First-principles data

At the GGA-PBE level, the (100) facet of monoclinic GeSi₃ [C2, no. 5] (6.7 Å thick hydrogen-passivated film) shows a film thickness t between the outermost non-hydrogen atom centers of 4.653 angstrom and a minimum interatomic distance excluding H atoms of 2.312 angstrom.
At the DFT-LDA level, the (112̄0) facet of rhombohedral Ge₃Si [R3m, no. 160] (7.9 Å thick hydrogen-passivated film) shows a film thickness t between the outermost non-hydrogen atom centers of 5.914 angstrom and a minimum interatomic distance excluding H atoms of 2.372 angstrom.
According to GGA-PBE, the (001) facet of open-framework Si (Si24) (6.4 Å thick hydrogen-passivated film) has a film thickness t between the outermost non-hydrogen atom centers of 3.954 angstrom and a minimum interatomic distance excluding H atoms of 2.347 angstrom.
According to GGA-PBEsol, the (0001) facet of rhombohedral GeSi [R3̄m, no. 166] (12.8 Å thick hydrogen-passivated film) has a film thickness t between the outermost non-hydrogen atom centers of 10.26 angstrom and a minimum interatomic distance excluding H atoms of 2.342 angstrom.
At the GGA-PBEsol level, the (100) facet of orthorhombic SiSn [Ama2, no. 40] (6.3 Å thick hydrogen-passivated film) shows a film thickness t between the outermost non-hydrogen atom centers of 4.633 angstrom and a minimum interatomic distance excluding H atoms of 2.369 angstrom.
According to GGA-PBEsol, the (11-20) surface of 2H-SiC [P63mc] (9.2 Å film, hydrogen-capped) has a film thickness t between the outermost non-hydrogen atom centers of 7.678 angstrom and a minimum interatomic distance excluding H atoms of 1.874 angstrom.
According to GGA-PBE, the (001) surface of GeSi2 [C2/c] (9.7 Å film, hydrogen-capped) has a film thickness t between the outermost non-hydrogen atom centers of 7.216 angstrom and a minimum interatomic distance excluding H atoms of 2.352 angstrom.
According to GGA-PBE, the (112̄0) facet of trigonal Si₂Sn [P3m1, no. 156] (8.3 Å thick hydrogen-passivated film) has a film thickness t between the outermost non-hydrogen atom centers of 6.439 angstrom and a minimum interatomic distance excluding H atoms of 2.355 angstrom.
At the r²SCAN level, the (111) surface of C [Fd-3m] (4.1 Å film, hydrogen-capped) shows a film thickness t between the outermost non-hydrogen atom centers of 2.530 angstrom and a minimum interatomic distance excluding H atoms of 1.534 angstrom.
According to GGA-PBEsol, the (010) facet of orthorhombic Ge₅Sn [Imm2, no. 44] (18.5 Å thick hydrogen-passivated film) has a film thickness t between the outermost non-hydrogen atom centers of 16.55 angstrom and a minimum interatomic distance excluding H atoms of 2.445 angstrom.
At the GGA-PBEsol level, the (11-20) surface of hexagonal-diamond Ge [P63/mmc] (12.0 Å film, hydrogen-capped) shows a film thickness t between the outermost non-hydrogen atom centers of 9.920 angstrom and a minimum interatomic distance excluding H atoms of 2.437 angstrom.
At the r²SCAN level, the (010) surface of SnGeSi4 [Imm2] (12.0 Å film, hydrogen-capped) shows a film thickness t between the outermost non-hydrogen atom centers of 10.22 angstrom and a minimum interatomic distance excluding H atoms of 2.355 angstrom.
According to GGA-PBEsol, the (100) facet of tetragonal GeSi₅ [I4̄m2, no. 119] (5.8 Å thick hydrogen-passivated film) has a film thickness t between the outermost non-hydrogen atom centers of 3.873 angstrom and a minimum interatomic distance excluding H atoms of 2.342 angstrom.
At the GGA-PBEsol level, the (110) facet of zinc-blende CSn [F4̄3m, no. 216] (8.9 Å thick hydrogen-passivated film) shows a film thickness t between the outermost non-hydrogen atom centers of 7.098 angstrom and a minimum interatomic distance excluding H atoms of 2.155 angstrom.
According to GGA-PBEsol, the (100) surface of Si3GeSn2 [I-4m2] (8.3 Å film, hydrogen-capped) has a film thickness t between the outermost non-hydrogen atom centers of 6.262 angstrom and a minimum interatomic distance excluding H atoms of 2.399 angstrom.
At the r²SCAN level, the (112̄0) facet of trigonal Si₃Sn [P3m1, no. 156] (6.0 Å thick hydrogen-passivated film) shows a film thickness t between the outermost non-hydrogen atom centers of 4.218 angstrom and a minimum interatomic distance excluding H atoms of 2.354 angstrom.
At the GGA-PBEsol level, the (11-20) surface of SnSi2Ge3 [P3m1] (8.1 Å film, hydrogen-capped) shows a film thickness t between the outermost non-hydrogen atom centers of 6.451 angstrom and a minimum interatomic distance excluding H atoms of 2.391 angstrom.
At the GGA-PBEsol level, the (100) facet of orthorhombic Ge₃SiSn₂ [Imm2, no. 44] (4.2 Å thick hydrogen-passivated film) shows a film thickness t between the outermost non-hydrogen atom centers of 2.209 angstrom and a minimum interatomic distance excluding H atoms of 2.378 angstrom.
According to GGA-PBEsol, the (110) surface of SnGe [F-43m] (4.3 Å film, hydrogen-capped) has a film thickness t between the outermost non-hydrogen atom centers of 2.106 angstrom and a minimum interatomic distance excluding H atoms of 2.607 angstrom.
According to GGA-PBEsol, the (112̄0) facet of trigonal GeSi₂Sn [P3m1, no. 156] (4.1 Å thick hydrogen-passivated film) has a film thickness t between the outermost non-hydrogen atom centers of 2.104 angstrom and a minimum interatomic distance excluding H atoms of 2.352 angstrom.
At the GGA-PBEsol level, the (100) facet of tetragonal Si₅Sn [I4̄m2, no. 119] (4.0 Å thick hydrogen-passivated film) shows a film thickness t between the outermost non-hydrogen atom centers of 2.146 angstrom and a minimum interatomic distance excluding H atoms of 2.335 angstrom.
According to GGA-PBEsol, the (112̄0) facet of rhombohedral Ge₃Sn [R3m, no. 160] (4.2 Å thick hydrogen-passivated film) has a film thickness t between the outermost non-hydrogen atom centers of 2.149 angstrom and a minimum interatomic distance excluding H atoms of 2.434 angstrom.
At the GGA-PBEsol level, the (001) facet of monoclinic Ge₇Si [C2/m, no. 12] (8.0 Å thick hydrogen-passivated film) shows a film thickness t between the outermost non-hydrogen atom centers of 5.908 angstrom and a minimum interatomic distance excluding H atoms of 2.388 angstrom.
At the r²SCAN level, the (100) facet of orthorhombic Ge₂Si [Imma, no. 74] (7.9 Å thick hydrogen-passivated film) shows a film thickness t between the outermost non-hydrogen atom centers of 5.911 angstrom and a minimum interatomic distance excluding H atoms of 2.346 angstrom.